C dangling bond (backed by three Si, a C adatom over a second-layer C) near the interface of SiO2 on the polar faces of 4H-SiC, 0.4 Å into the amorphous SiO2 from interface 1, the Si face, (0001), of 4H-SiC against SiO2 by r²SCAN (remark: one site in one model; one charge is only metastable; the same calculation in HSE06 missed its lab check) => 0/-1 trap level above the valence band edge of 4H-SiC 2.85 eV